Relaxed structures from a DFT study of Ti on In's site at the In core of the 90° Shockley partial in InP (F-43m)

They can include metastable forms and reference structures, such as a clean host or a free molecule. Learned potentials proposed many of the starting structures, and made any amorphous part.

The defect in the dipole's cell (In287P288Ti, net moment 1 μB), relaxed in r2SCAN:
576
Lattice="20.4103 -20.5032 0.021 22.9027 20.5032 -0.0398 0 0 16.707" pbc="T T T"
P 11.417 -10.663 0.02
In 28.286 -9.85 0.015
P 21.137 -7.261 0.002
P 28.307 -7.288 0.012
In 8.951 -6.36 0.013
In 23.546 -6.398 0.002
In 30.702 -6.444 0.03
P 30.782 -3.875 0.013
P 37.693 -3.934 0
P 8.851 -3.806 0.011
P 23.696 -3.837 -0.003
In 3.965 -2.975 0.002
In 18.931 -2.984 -0.004
In 26.104 -2.964 -0.007
P 19.364 -0.45 -0.008
In 1.108 0.428 -0.003
In 8.185 0.413 0.016
P 36.876 2.936 -0.008
P 22.07 2.99 -0.008
P 14.972 3.1 0.007
In 17.351 3.896 0.006
In 24.487 3.865 -0.011
P 17.433 6.439 0.012
P 24.599 6.42 -0.004
P 31.883 6.363 0.039
In 19.825 7.278 0
In 27.019 7.268 0.001
In 34.306 7.256 -0.008
P 12.646 9.78 -0.007
P 19.838 9.83 0.007
P 27.053 9.829 -0.006
In 15.038 10.617 0.036
In 22.233 10.692 -0.007
In 29.472 10.689 0.007
P 22.182 13.25 -0.014
P 29.44 13.251 -0.017
In 17.39 14.02 -0.002
In 24.587 14.106 -0.022
In 19.638 17.491 -0.032
P 3.534 -0.437 0.059
In 31.866 3.783 0.113
P 15.005 13.167 0.091
In 14.54 0.578 0.185
In 33.184 -3.095 0.291
P 33.931 -0.621 0.902
In 12.051 0.601 1.437
P 36.005 -0.633 1.743
P 12.753 -3.709 1.925
In 12.674 -6.288 2.027
P 30.053 -0.502 2.008
In 25.39 0.445 1.993
In 40.846 0.448 2.036
In 6.731 3.917 2.003
In 23.224 17.511 2.047
P 22.839 20.058 2.041
P 17.621 -17.507 2.086
In 20.033 -16.646 2.09
P 19.91 -14.093 2.089
P 27.076 -14.045 2.061
In 15.029 -13.263 2.095
In 22.316 -13.239 2.087
P 15.035 -10.683 2.09
P 22.284 -10.682 2.087
P 29.456 -10.732 2.099
In 31.855 -9.92 2.099
In 10.216 -9.757 2.114
In 17.463 -9.822 2.093
In 24.684 -9.821 2.091
P 31.843 -7.379 2.099
P 17.518 -7.255 2.097
P 24.72 -7.266 2.088
P 10.233 -7.171 2.099
In 19.944 -6.402 2.092
In 27.123 -6.431 2.09
P 27.229 -3.87 2.079
P 5.229 -3.804 2.102
P 20.101 -3.842 2.096
In 36.513 -3.148 2.103
In 22.525 -2.966 2.081
In 29.624 -3.045 2.097
In 7.653 -2.897 2.139
In 15.28 -2.923 2.055
P 15.904 -0.438 2.115
P 22.949 -0.426 2.059
In 4.788 0.436 2.122
In 18.277 0.426 2.108
P 4.379 2.979 2.06
P 11.352 2.997 2.076
P 18.503 2.983 2.085
P 25.709 2.993 2.064
In 35.543 3.723 2.079
In 28.163 3.826 2.074
In 13.73 3.92 2.074
In 20.895 3.854 2.085
P 35.506 6.321 2.067
P 21.004 6.411 2.088
P 28.244 6.394 2.083
P 13.822 6.454 2.091
In 9.087 7.217 2.077
In 16.227 7.248 2.1
In 30.676 7.244 2.132
In 23.404 7.281 2.086
P 16.237 9.796 2.12
P 23.438 9.841 2.083
P 30.707 9.826 2.095
In 18.627 10.654 2.097
In 25.848 10.703 2.081
P 18.582 13.208 2.097
P 25.815 13.265 2.07
In 20.968 14.083 2.077
In 28.231 14.137 2.073
P 20.837 16.64 2.057
In 34.222 -6.552 2.226
P 7.249 -0.352 2.245
P 33.033 2.884 2.251
P 34.166 -4.011 2.411
In 32.354 0.414 2.652
P 12.314 -0.408 3.841
In 28.832 0.427 4.04
In 37.083 0.426 3.992
P 13.862 -7.178 4.148
In 11.647 -2.869 4.086
P 26.449 -0.442 4.131
P 39.562 -0.441 4.053
In 1.135 0.436 4.145
P 14.916 2.973 4.13
P 36.847 2.97 4.148
P 7.882 3.198 4.122
Ti 10.232 3.793 4.124
In 39.287 3.84 4.128
P 10.251 6.274 4.146
P 24.44 16.652 4.139
In 19.634 17.521 4.132
P 21.226 -17.517 4.176
In 23.625 -16.654 4.176
P 16.274 -14.103 4.177
P 23.501 -14.102 4.177
In 25.897 -13.251 4.172
In 18.696 -13.245 4.176
P 11.421 -10.674 4.193
P 18.676 -10.685 4.175
P 25.852 -10.699 4.176
In 28.255 -9.888 4.176
In 13.834 -9.762 4.17
In 21.09 -9.83 4.176
P 21.14 -7.271 4.174
P 28.25 -7.344 4.178
In 30.66 -6.603 4.191
In 16.313 -6.362 4.18
In 23.545 -6.402 4.173
In 9.033 -6.229 4.189
P 30.642 -4.077 4.169
P 37.7 -3.913 4.205
P 16.435 -3.799 4.185
P 23.688 -3.846 4.168
P 9.072 -3.622 4.192
In 3.941 -2.983 4.179
In 18.902 -2.963 4.177
In 26.094 -2.99 4.164
P 3.54 -0.441 4.165
P 19.365 -0.432 4.234
In 14.71 0.402 4.191
In 21.794 0.438 4.178
P 29.357 2.948 4.185
P 22.087 2.99 4.167
In 17.305 3.829 4.164
In 24.504 3.858 4.156
P 17.405 6.388 4.184
P 24.617 6.421 4.166
P 31.879 6.354 4.243
In 12.606 7.234 4.176
In 19.8 7.248 4.175
In 34.309 7.241 4.162
In 27.035 7.285 4.167
P 12.623 9.784 4.183
P 19.827 9.805 4.179
P 27.081 9.854 4.164
In 15.031 10.588 4.216
In 22.222 10.677 4.172
In 29.503 10.74 4.173
P 22.176 13.236 4.164
P 29.511 13.322 4.156
In 17.385 14.032 4.19
In 24.578 14.097 4.156
In 8.367 0.673 4.349
In 31.85 3.775 4.333
P 15.018 13.132 4.267
In 32.928 -3.132 4.49
P 32.255 -0.64 5.128
In 10.866 0.683 5.608
P 30.176 -0.635 5.951
P 36.121 -0.505 6.137
In 40.818 0.433 6.143
P 11.421 3.159 6.142
In 29.585 -3.131 6.241
In 7.621 -2.896 6.248
In 25.362 0.46 6.248
P 4.379 2.986 6.25
In 13.841 3.875 6.241
In 28.129 3.857 6.246
P 13.841 6.427 6.246
In 9.082 7.235 6.199
P 25.808 13.25 6.242
In 20.972 14.095 6.248
In 28.223 14.119 6.238
P 20.835 16.654 6.224
In 23.223 17.525 6.224
P 22.85 20.075 6.188
P 17.598 -17.518 6.258
In 20.017 -16.66 6.262
P 19.899 -14.103 6.268
P 27.077 -14.057 6.276
In 15.071 -13.219 6.266
In 22.308 -13.249 6.267
P 15.052 -10.653 6.254
P 22.275 -10.691 6.267
P 29.452 -10.713 6.261
In 31.849 -9.892 6.292
In 10.218 -9.759 6.28
In 17.48 -9.812 6.262
In 24.675 -9.829 6.26
P 17.531 -7.253 6.254
P 24.706 -7.275 6.265
P 31.843 -7.35 6.302
P 10.233 -7.171 6.275
In 27.111 -6.458 6.268
In 19.955 -6.402 6.261
In 12.674 -6.294 6.26
P 27.193 -3.903 6.264
P 5.211 -3.828 6.258
P 20.108 -3.846 6.255
P 12.749 -3.71 6.26
In 36.505 -3.054 6.276
In 22.53 -2.974 6.259
In 15.255 -2.909 6.296
P 7.018 -0.398 6.276
P 22.957 -0.436 6.264
In 4.636 0.431 6.282
In 18.123 0.433 6.307
P 18.483 2.979 6.257
P 25.691 3.005 6.256
In 20.889 3.842 6.251
In 35.636 3.846 6.278
In 6.745 3.901 6.266
P 21 6.403 6.261
P 28.234 6.418 6.263
P 35.555 6.407 6.253
In 16.233 7.251 6.274
In 23.404 7.269 6.253
In 30.664 7.272 6.307
P 16.242 9.798 6.301
P 23.436 9.83 6.257
P 30.702 9.846 6.269
In 18.635 10.649 6.267
In 25.847 10.689 6.252
P 18.594 13.2 6.268
In 34.234 -6.54 6.37
P 15.662 -0.374 6.412
P 33.217 2.94 6.432
P 34.19 -3.994 6.487
In 33.843 0.463 6.823
P 10.584 -0.389 7.975
In 11.276 -2.87 8.233
In 29.131 0.434 8.194
In 37.359 0.403 8.168
In 25.891 -13.198 8.348
In 13.843 -9.795 8.35
In 28.281 -9.838 8.344
P 13.896 -7.225 8.324
In 16.337 -6.392 8.348
P 16.488 -3.839 8.343
In 26.104 -2.964 8.345
P 39.745 -0.454 8.277
P 19.367 -0.45 8.345
P 26.646 -0.435 8.262
In 1.113 0.429 8.347
In 21.77 0.443 8.331
P 36.876 2.936 8.345
P 7.934 2.993 8.319
P 22.072 2.992 8.345
P 29.391 2.977 8.313
P 15.009 3.105 8.348
In 10.293 3.908 8.295
In 24.489 3.867 8.343
In 39.29 3.854 8.321
P 24.601 6.423 8.349
P 10.252 6.451 8.314
In 12.656 7.247 8.334
In 34.306 7.257 8.345
P 12.647 9.789 8.346
P 27.057 9.833 8.347
In 22.238 10.695 8.345
P 22.185 13.253 8.338
P 29.447 13.26 8.335
In 24.59 14.109 8.331
P 24.458 16.665 8.311
In 19.639 17.493 8.321
P 21.217 -17.52 8.352
In 23.613 -16.654 8.357
P 16.278 -14.09 8.359
P 23.507 -14.096 8.356
In 18.699 -13.236 8.358
P 11.417 -10.663 8.374
P 18.674 -10.675 8.356
P 25.87 -10.65 8.351
In 21.089 -9.821 8.356
P 21.138 -7.261 8.356
P 28.305 -7.279 8.355
In 23.547 -6.398 8.355
In 30.702 -6.441 8.379
In 8.957 -6.346 8.363
P 30.782 -3.872 8.364
P 37.693 -3.931 8.353
P 8.858 -3.786 8.356
P 23.696 -3.836 8.35
In 3.967 -2.973 8.355
In 18.932 -2.983 8.35
P 3.542 -0.434 8.405
In 8.191 0.421 8.371
In 17.383 3.902 8.354
P 17.443 6.445 8.362
P 31.883 6.363 8.392
In 19.833 7.283 8.352
In 27.021 7.271 8.354
P 19.843 9.834 8.359
In 15.041 10.623 8.39
In 29.475 10.696 8.359
P 15.006 13.172 8.445
In 17.391 14.023 8.352
In 14.551 0.592 8.545
In 31.866 3.783 8.467
In 33.184 -3.093 8.643
P 33.932 -0.62 9.255
In 12.057 0.602 9.799
P 36.005 -0.63 10.096
P 12.75 -3.703 10.265
In 25.391 0.444 10.347
P 17.622 -17.506 10.439
In 20.034 -16.646 10.443
P 19.91 -14.093 10.443
P 27.079 -14.055 10.42
In 15.029 -13.263 10.449
In 22.317 -13.239 10.443
P 15.036 -10.683 10.444
P 22.285 -10.682 10.441
P 29.447 -10.679 10.439
In 31.858 -9.904 10.448
In 17.464 -9.821 10.446
In 24.685 -9.82 10.443
P 24.721 -7.265 10.441
In 19.945 -6.402 10.446
In 27.124 -6.431 10.44
In 12.672 -6.284 10.375
P 27.23 -3.87 10.431
In 22.526 -2.965 10.435
In 29.625 -3.044 10.449
In 15.28 -2.925 10.408
P 30.053 -0.501 10.361
P 22.95 -0.425 10.412
In 40.849 0.449 10.388
P 4.39 2.98 10.418
P 11.427 3.038 10.374
P 18.509 2.984 10.443
P 25.709 2.993 10.419
In 35.543 3.723 10.432
In 28.162 3.826 10.428
In 6.752 3.903 10.381
In 13.789 3.943 10.409
In 20.901 3.855 10.441
P 35.506 6.321 10.421
P 21.006 6.412 10.443
P 28.244 6.395 10.436
P 13.841 6.476 10.442
In 9.063 7.283 10.393
In 23.406 7.282 10.44
P 23.438 9.841 10.437
P 30.707 9.827 10.448
In 18.636 10.661 10.449
In 25.848 10.702 10.435
P 18.586 13.214 10.449
P 25.814 13.263 10.424
In 20.972 14.086 10.429
In 28.23 14.133 10.427
P 20.839 16.643 10.41
In 23.226 17.513 10.399
P 22.843 20.059 10.391
In 10.215 -9.753 10.466
P 31.845 -7.364 10.451
P 17.519 -7.255 10.451
P 10.232 -7.166 10.45
P 5.225 -3.81 10.455
P 20.102 -3.842 10.45
In 36.515 -3.144 10.456
In 7.649 -2.907 10.487
P 15.91 -0.44 10.468
In 4.787 0.435 10.474
In 18.282 0.427 10.461
In 30.676 7.245 10.485
In 16.246 7.261 10.451
P 16.246 9.807 10.473
In 34.225 -6.544 10.579
P 7.243 -0.369 10.586
P 33.033 2.884 10.604
P 34.167 -4.004 10.765
In 32.354 0.414 11.005
P 12.317 -0.416 12.191
In 37.085 0.427 12.345
In 11.646 -2.88 12.433
P 39.565 -0.438 12.406
In 28.832 0.426 12.394
P 21.225 -17.518 12.529
In 23.625 -16.658 12.531
P 16.274 -14.102 12.531
P 23.504 -14.104 12.531
In 18.696 -13.245 12.53
In 25.899 -13.249 12.526
P 11.42 -10.673 12.545
P 18.676 -10.685 12.529
P 25.852 -10.697 12.53
In 28.25 -9.876 12.533
In 13.833 -9.76 12.521
In 21.091 -9.829 12.529
P 21.141 -7.27 12.528
P 28.249 -7.334 12.534
P 13.86 -7.175 12.497
In 30.662 -6.598 12.546
In 16.312 -6.362 12.533
In 23.546 -6.401 12.527
In 9.031 -6.23 12.544
P 30.643 -4.073 12.523
P 16.433 -3.8 12.539
P 23.689 -3.845 12.522
P 9.067 -3.625 12.546
In 3.94 -2.986 12.533
In 18.9 -2.963 12.531
In 26.096 -2.993 12.519
P 3.539 -0.444 12.517
P 26.449 -0.444 12.486
In 1.135 0.435 12.498
In 14.714 0.4 12.542
In 21.795 0.438 12.532
P 29.357 2.947 12.538
P 14.92 2.972 12.483
P 22.085 2.99 12.526
P 36.847 2.971 12.501
P 7.872 3.108 12.488
In 17.308 3.83 12.521
In 39.287 3.841 12.481
In 10.264 3.94 12.474
In 24.502 3.857 12.512
P 17.408 6.389 12.538
P 24.616 6.42 12.521
P 10.255 6.48 12.483
In 19.802 7.249 12.53
In 34.309 7.242 12.515
In 12.652 7.284 12.53
In 27.034 7.283 12.521
P 12.641 9.824 12.534
P 19.828 9.805 12.533
P 27.08 9.852 12.519
In 22.222 10.677 12.526
In 29.502 10.737 12.527
P 22.175 13.235 12.517
P 29.51 13.319 12.51
In 17.394 14.041 12.544
In 24.577 14.095 12.51
P 24.438 16.651 12.492
In 19.638 17.525 12.486
P 37.704 -3.905 12.559
P 19.367 -0.432 12.588
P 31.879 6.355 12.596
In 15.049 10.61 12.569
P 15.027 13.15 12.621
In 8.36 0.59 12.721
In 31.85 3.775 12.686
In 32.928 -3.129 12.844
P 32.255 -0.638 13.483
In 10.844 0.585 13.992
P 30.176 -0.635 14.306
P 36.122 -0.504 14.49
In 40.819 0.433 14.497
P 11.425 3.031 14.538
P 22.85 20.074 14.541
P 17.596 -17.517 14.612
In 20.015 -16.66 14.615
P 19.899 -14.102 14.621
P 27.079 -14.064 14.627
In 15.07 -13.218 14.619
In 22.309 -13.249 14.62
P 15.051 -10.651 14.606
P 22.276 -10.69 14.621
P 29.45 -10.689 14.623
In 31.853 -9.886 14.65
In 10.217 -9.761 14.633
In 17.479 -9.811 14.615
In 24.675 -9.826 14.614
P 17.53 -7.252 14.608
P 24.707 -7.273 14.619
P 10.231 -7.174 14.629
In 27.114 -6.462 14.63
In 19.954 -6.401 14.614
In 12.673 -6.295 14.612
P 27.194 -3.905 14.621
P 5.202 -3.842 14.612
P 20.107 -3.846 14.608
P 12.744 -3.713 14.614
In 29.586 -3.131 14.597
In 36.506 -3.052 14.631
In 22.53 -2.975 14.612
In 7.614 -2.917 14.612
In 15.251 -2.912 14.65
P 22.956 -0.437 14.618
In 4.622 0.427 14.642
In 25.362 0.458 14.602
P 4.378 2.985 14.604
P 18.472 2.979 14.62
P 25.691 3.003 14.61
In 20.88 3.84 14.609
In 35.636 3.846 14.632
In 6.753 3.89 14.603
In 13.815 3.851 14.588
In 28.129 3.856 14.6
P 13.833 6.408 14.599
P 20.996 6.4 14.617
P 28.233 6.416 14.617
P 35.555 6.407 14.606
In 16.226 7.24 14.629
In 9.067 7.267 14.59
In 23.4 7.266 14.608
P 23.432 9.827 14.611
P 30.701 9.843 14.623
In 18.632 10.644 14.622
In 25.843 10.684 14.606
P 18.593 13.197 14.622
P 25.802 13.244 14.596
In 20.971 14.093 14.602
In 28.217 14.108 14.592
P 20.834 16.653 14.578
In 23.223 17.524 14.578
P 31.845 -7.344 14.658
In 34.236 -6.536 14.725
P 6.989 -0.431 14.654
In 18.122 0.432 14.66
In 30.664 7.27 14.66
P 16.24 9.79 14.655
P 34.191 -3.991 14.841
P 15.664 -0.377 14.762
P 33.218 2.94 14.786
In 33.843 0.463 15.177
P 10.57 -0.44 16.363
In 29.13 0.434 16.548
In 37.359 0.403 16.523
In 11.272 -2.902 16.605
P 39.745 -0.455 16.63
P 26.646 -0.435 16.616
In 10.297 3.879 16.65
P 21.212 -17.521 16.705
In 23.607 -16.655 16.705
P 16.277 -14.089 16.712
P 23.509 -14.096 16.708
In 18.699 -13.236 16.711
In 25.891 -13.193 16.696
P 18.674 -10.675 16.709
P 25.87 -10.647 16.704
In 13.843 -9.794 16.703
In 21.089 -9.821 16.708
P 13.894 -7.224 16.679
In 16.335 -6.392 16.701
P 16.486 -3.839 16.697
In 21.768 0.442 16.685
P 7.926 2.987 16.666
P 29.392 2.976 16.667
In 39.29 3.855 16.676
P 10.254 6.425 16.669
In 12.652 7.236 16.687
P 24.455 16.663 16.666
